Simulation summary

Ca3Pd2Al9 [Immm]
functional: r2SCAN
CIE L*: 80
CIELAB a*: 2
CIELAB yellow-blue coordinate b*: 1
chroma in the CIE L*a*b* colour space: 2

Mg3Zr2In3 [Pmmm]
functional: r2SCAN
CIE L*: 77
CIELAB a*: -1
CIELAB yellow-blue coordinate b*: 4
chroma in the CIE L*a*b* colour space: 4

Bi$_{2}$Sr$_{4}$Sb [I$\bar{4}$2d, #122]
functional: r2SCAN+rVV10
CIE L*: 64
CIELAB a*: -7
CIELAB yellow-blue coordinate b*: -8
chroma in the CIE L*a*b* colour space: 11

Al$_{2}$Pd$_{7}$Zr [I4/mmm, #139]
functional: r2SCAN
CIE L*: 83
CIELAB a*: -3
CIELAB yellow-blue coordinate b*: 3
chroma in the CIE L*a*b* colour space: 4